In5AlN6(10-10) surface in P31m, 10.4 Å thin film by PBEsol => E_vac − E_VBM 5.41 eV
wurtzite SiC(11-20) surface, 6.2-Å-thick slab passivated with hydrogen by HSE06@PBE => E_vac − E_VBM 5.90 eV
ordered Sn0.5Ge0.5O2(110) surface in I4_1md, 9.4 Å thin film by PBE => E_vac − E_VBM 7.94 eV
YNbO4 in P2/c, (001) surface, 5.3 Å film by PBEsol => E_vac − E_VBM 7.27 eV
ordered Cd0.5Zn0.5Cl2 in C2/m, two-dimensional crystal, 2-layer by PBE+D3(BJ) => E_vac − E_VBM 7.80 eV
HfZrO4 in I41/a, (110) surface, 3.6 Å film by RPBE => E_vac − E_VBM 5.93 eV
Hf2SeS3, sheet by PBE => E_vac − E_VBM 6.03 eV
Ga2NAs(11-20) surface in R3m, 5.4 Å thin film by r2SCAN => E_vac − E_VBM 5.13 eV
ordered Sn0.5Ge0.5(0001) surface in R-3m, 21.2-Å-thick slab passivated with hydrogen by LDA => E_vac − E_VBM 4.64 eV
Sb2BiBrI2(100) surface in P2_1, 8.7 Å thin film by LDA => E_vac − E_VBM 5.62 eV
TiSSe, sheet by PBEsol (remark: doubtful) => E_vac − E_VBM 6.22 eV
CaZn2Sb2(11-20) surface in P-3m1, 8.8 Å thin film by PBEsol => E_vac − E_VBM 4.02 eV
HfSeS, two-dimensional crystal by PBEsol => E_vac − E_VBM 5.84 eV
ordered Mg0.5Cd0.5S(110) surface in P4/mmm, 8.0 Å thin film by PBE => E_vac − E_VBM 4.69 eV
SnPtSe2S2, two-dimensional crystal by revPBE => E_vac − E_VBM 5.32 eV
ZrS2, neutral Zr vacancy defect in a sheet, 36 atoms per supercell by PBE0@PBE (remark: doubtful) => E_vac − E_VBM 7.30 eV
Pb3STe2(100) surface in I4/mmm, 4.5 Å thin film by LDA => E_vac − E_VBM 4.85 eV
ZnGeN2(11-20) surface in P3m1, 7.9 Å thin film by PBE => E_vac − E_VBM 5.19 eV
In6SbAs2P3 in P31m, (10-10) surface, 6.5 Å film by HSE06 => E_vac − E_VBM 5.54 eV
wurtzite InSb(11-20) surface in P6_3mc, 4.6 Å thin film by r2SCAN => E_vac − E_VBM 5.23 eV [experiment: InSb (F-43m): ionisation energy 4.77 eV]
HfO2(010) surface in Pca2_1, 15.2 Å thin film by PBE => E_vac − E_VBM 7.05 eV
Tl3AsSe2S in Cm, (010) surface, 4.8 Å film by PBE => E_vac − E_VBM 4.50 eV
BiSb3Se3Te3, two-dimensional crystal by HSE06 (remark: doubtful) => E_vac − E_VBM 5.15 eV
ordered Cd0.5Zn0.5Te(110) surface in I-42d, 8.9 Å thin film by PBE+D4 => E_vac − E_VBM 4.89 eV